| crystal | symmetry | system | theory | remark | phonon-limited resistivity at 300 K [μΩ cm] |
|---|---|---|---|---|---|
| Ag1 Pd1 Zr1 | P4/nmm | - | r2SCAN meta-GGA | - | 23 |
| MAX-phase Hf2SnN | - | - | DFT (PBEsol) | - | 15 |
| Cu1 Mo3 | Pm-3n | - | DFT (PBEsol) | - | 31 |
| Mo2 Ta1 W5 | I4/mmm | - | DFT (PBEsol) | - | 4 |
| Ba1 Mg1 Pd1 Sr1 | R3m | - | r2SCAN meta-GGA | - | 42 |
| NbPt2Al | P4/mmm | - | DFT (PBEsol) | - | 21 |
| Ta1 W1 | Cmm2 | - | r2SCAN meta-GGA | - | 9 |
| C4 Nb1 Ta1 Ti2 | Pmm2 | - | r2SCAN meta-GGA | - | 19 |
| Ag5 Pt1 | P4/mmm | - | r2SCAN meta-GGA | - | 3 |
| Mo1 W3 | Cmcm | - | DFT (PBEsol) | - | 5 |
| Cu1 Pt5 | P-62m | - | r2SCAN meta-GGA | - | 42 |
| S1 Se1 Ti4 | P-6m2 | - | DFT (PBEsol) | doubtful | 91 |
| C1 Hf3 N3 Zr1 | P4/mmm | - | r2SCAN meta-GGA | - | 19 |
| Al1 Nb1 W2 | P42/mmc | - | r2SCAN meta-GGA | - | 53 |
| In1 N1 Ti2 | R3m | - | DFT (PBEsol) | - | 32 |
| Nb2 Si6 W1 | C222 | on the lattice of V2WSi6 | r2SCAN meta-GGA | - | 31 |
| D022 TaPd3 | I4/mmm | - | r2SCAN meta-GGA | - | 10 |
| B19 CdAu | Pmma | - | r2SCAN meta-GGA | - | 7 |
| Hf1 Ru3 Sc2 | P4/mmm | - | DFT (PBEsol) | doubtful | 6 |
| MgCaPt2Al2 | P-3m1 | - | r2SCAN meta-GGA | - | 14 |
| NbSiSb | P4/nmm | - | DFT (PBEsol) | - | 18 |
| Li2 Y1 Zr1 | Fm-3m | on the lattice of YZrZn2 | r2SCAN meta-GGA | - | 52 |
| Al1 Mo2 Ru1 | Ama2 | - | DFT (PBEsol) | - | 32 |
| YRuPO | P4/nmm | - | DFT (PBEsol) | - | 52 |
| Ta4VCN4 | P3m1 | - | DFT (PBEsol) | - | 28 |
| As1 Nb1 P2 Ta2 | Amm2 | - | DFT (PBEsol) | doubtful | 21 |
| Hf1 Si1 V1 | P4/nmm | - | r2SCAN meta-GGA | - | 15 |
| TiW2Sn | Ama2 | - | r2SCAN meta-GGA | doubtful | 75 |
| Cu1 Mg2 Sc1 | I4/mmm | - | DFT (PBEsol) | - | 22 |
| Cu4 Ir1 Nb1 | F-43m | - | DFT (PBEsol) | doubtful | 27 |
| Sc2GeSe | R-3m | - | r2SCAN meta-GGA | - | 25 |
| Al1 Ge1 Sc1 | Cmcm | - | r2SCAN meta-GGA | - | 21 |